ordered W0.75Mo0.25 (Cmcm, orthorhombic)
functional: DFT-HSE06
DOS near EF (about ±0.2 eV): 0.363 states/eV per atom

TiPt2Se4Te2 (P-3m1, trigonal), -2% [11-20] uniaxial strain
functional: HSE06+D3(BJ)
DOS near EF (about ±0.2 eV): 0.164 states/eV per atom
spin polarisation near the Fermi level: 55.26 %
highest spin moment of any atom: 0.291 μ_B
elastic strain energy: 1.938 meV/atom
σ_uniaxial (tensile > 0): -2.300 GPa

tetragonal VIr
functional: AM05
DOS near EF (about ±0.2 eV): 1.076 states/eV per atom
mean magnitude of the group velocity on the Fermi surface: 4.534 10⁵ m/s

AgBrCl (P2_1/m, monoclinic), +2% [010] uniaxial strain
functional: rev-vdW-DF2
DOS near EF (about ±0.2 eV): 0.717 states/eV per atom

Zr3SeTe5 (P3m1), +1.6% biaxial strain in the (0001) plane
functional: rVV10
DOS near EF (about ±0.2 eV): 0.283 states/eV per atom
elastic strain energy: 3.957 meV/atom
average in-plane normal stress (+ tensile, − compressive): 1.344 GPa

Hf2ZrMoSi2 (Fmm2, orthorhombic)
functional: DFT-PBEsol
DOS near EF (about ±0.2 eV): 0.651 states/eV per atom
VRH shear modulus G: 106.7 GPa
polycrystalline Young's modulus (Hill): 263.2 GPa
ħω_p (directional average): 3.556 eV
orientation-averaged ρλ product: 14.96 10⁻¹⁶ Ω m²
ν (Hill average): 0.233

W6IrNi (Pm-3, cubic)
functional: AM05
DOS near EF (about ±0.2 eV): 1.194 states/eV per atom

ScPt2In (Fm-3m)
functional: DFT-HSE06
DOS near EF (about ±0.2 eV): 0.329 states/eV per atom
mean magnitude of the group velocity on the Fermi surface: 9.791 10⁵ m/s

PbSi4C4Sn (P3m1), on the lattice of GeSi4C4Sn
functional: r2SCAN-L
DOS near EF (about ±0.2 eV): 0.341 states/eV per atom

HfNbRu2N4 (P3m1, trigonal)
functional: DFT (LDA)
DOS near EF (about ±0.2 eV): 0.380 states/eV per atom

Ba2PtAl2 (R-3m, rhombohedral)
functional: optB88-vdW
DOS near EF (about ±0.2 eV): 1.001 states/eV per atom

La2Cd4Zn2GaSn (C222)
functional: DFT-r2SCAN
DOS near EF (about ±0.2 eV): 0.347 states/eV per atom

Ta5W (P-3m1, trigonal), pressure: 4 GPa
functional: DFT-HSE06
DOS near EF (about ±0.2 eV): 0.798 states/eV per atom

LaYAgAl (P4mm, tetragonal), keeping the LaYAgZn lattice
functional: SCAN+rVV10
DOS near EF (about ±0.2 eV): 0.730 states/eV per atom
mean magnitude of the group velocity on the Fermi surface: 3.125 10⁵ m/s

Ta4GaSi (I422, tetragonal), keeping the Zr4GaSi lattice
functional: WC
DOS near EF (about ±0.2 eV): 0.655 states/eV per atom

Ti2Co2Cu (Immm), on the lattice of Ti2Co2Al
functional: DFT-r2SCAN
DOS near EF (about ±0.2 eV): 1.029 states/eV per atom